| Compound | Symmetry | Theory | Result | measured |
|---|---|---|---|---|
| TaV5W6 | Immm | r2SCAN | DOS at the Fermi level (SOC included) 0.83 per eV per atom; spin-orbit-corrected cohesive energy E_coh 6.40 eV/atom | - |
| K3Cu8S6 | C2/m | r2SCAN | C46 2.8 GPa | - |
| (H3O)(HF)F | P21/c | r2SCAN+rVV10 | computed smallest direct band-gap energy E_g,dir 8.18 eV | - |
| Ta5W | Cmmm | r2SCAN | product of resistivity and electron mean free path along the least favourable axis 8.36 ×10⁻¹⁶ Ω m² | - |
| BaCaSnSb2 | Cmc21 | r2SCAN+rVV10 | computed smallest direct band-gap energy E_g,dir 0.27 eV; computed electronic band gap E_g with SOC included 0.11 eV | - |
| TiGe | Pnma | r2SCAN | Ti 3d partial density of states at the Fermi level per eV per Ti atom 0.38; Ge 4s partial density of states at the Fermi level per eV per Ge atom 0.003; Ge 4p partial density of states at the Fermi level per eV per Ge atom 0.034 | - |
| La2Pd4Al3Sn | P-4m2 | r2SCAN | width of the hyperbolic frequency range 0.00 eV; mean interband ε″ (800–2500 nm) 42 | - |
| Bi5Se5S2 | C2/m | r2SCAN+rVV10 | C11 58.5 GPa; C12 43.3 GPa; C13 23.8 GPa; C22 71.0 GPa; C23 23.2 GPa; C33 59.0 GPa | - |
| PbLaO2(NO3) | Cm | r2SCAN+rVV10 shifted to the HSE06 gap | photon energy hν at the 1 per micron onset of direct absorption 3.49 eV; computed absorption onset energy minus bandgap 0.14 eV; photon energy hν at the 10 per micron onset of direct absorption 3.81 eV; α at 589 nm (direct transitions only) 0.00 per μm; ideal solar cell efficiency for a 0.5 μm thick absorber with direct absorption only 1.2 % | - |
| CsCd(NO2)3 | R3 | r2SCAN shifted to the HSE06 gap | photon energy hν at the 1 per micron onset of direct absorption 4.33 eV; computed absorption onset energy minus bandgap 0.07 eV; photon energy hν at the 10 per micron onset of direct absorption 5.15 eV; α at 589 nm (direct transitions only) 0.00 per μm; ideal solar cell efficiency for a 0.5 μm thick absorber with direct absorption only 0.0 % | - |
| C12H10Cl2N6O8 | P-1 | r2SCAN+rVV10 | energy spacing of the two uppermost valence bands 0.81 eV | - |
| SrGe2O3S2 | P21/c | r2SCAN | E_above_hull 0.0 meV/atom; cohesive energy per atom 4.77 eV/atom; density 3.85 g/cm³ | SrGe2O3S2 (monoclinic): density 3.882 g/cm³ (calculated from X-ray cell) |
| SrZr6O2F22 | P63mc | r2SCAN | electronic band gap at the r2SCAN level without SOC 5.50 eV | - |
| Ca3Mn3(AsO4)4 | P21/c | r2SCAN+U shifted to the HSE06 gap | RI at 589 nm (vibration direction 15° from a) 1.74; refractive index n_b at 589 nm 1.76; refractive index at 589 nm at 12° to the c axis 1.77 | - |
| La6Mg4Pd13 | Im-3m | r2SCAN | La 5d orbital occupancy per atom 2.2; occupied La 5d band centre relative to E_F -2.55 eV; La 4f orbital occupancy per atom 0.2; occupied La 4f band centre relative to E_F -2.62 eV; Pd 4d orbital occupancy per atom 9.3; occupied Pd 4d band centre relative to E_F -3.20 eV | - |
| K3Pb2CeSe6 | C2/m | r2SCAN+rVV10 | Pb 6s partial density of states at the Fermi level per eV per Pb atom 0.56; Pb 6p partial density of states at the Fermi level per eV per Pb atom 0.021; Ce 5d partial density of states at the Fermi level per eV per Ce atom 0.19; Ce 4f partial density of states at the Fermi level per eV per Ce atom 0.89; Se 4p partial density of states at the Fermi level per eV per Se atom 0.73 | - |